[HSE06-D3(BJ)//r2SCAN+rVV10 with a ωB97M-V cluster correction] (2×1)-reconstructed Si(100) carrying one F on every dimer atom, etch step (*Si)2(*SiF)Si• + CCl4(g) → (*Si)2(*SiF)SiCl + CCl3(g) (the dangling bond taking Cl from CCl4), surface unit cell of 1.18 nm² (remark: not checked against measurements): reactant adsorption energy before reaction (negative means binding) = -0.44 eV, overall reaction energy, separated reactants to separated products = -1.28 eV, ΔE from separated reactants to adsorbed products, prior to desorption = -1.52 eV, reaction energy of the product desorption step = 0.24 eV
[r2SCAN+rVV10] a-SiO2 with 4.1 OH/nm², etch step (*O)3Si(OH) + HCl(g) → (*O)3SiCl + H2O(g) (HCl replacing OH), four-coordinate silicon site, initial bond distances to oxygen 1.59, 1.61, 1.64 and 1.65 Å, 1.45 nm² cell (remark: not checked against measurements; one patch of a glass that a learned potential made; one site of one small amorphous model; the surface is metastable, as it has a lower form): reactant adsorption energy before reaction (negative means binding) = -0.52 eV, overall reaction energy, separated reactants to separated products = 0.51 eV, energy of reaction at the most favorable site found, from isolated reactants to desorbed products = 0.44 eV, ΔE from separated reactants to adsorbed products, prior to desorption = 0.28 eV, reaction energy of the product desorption step = 0.23 eV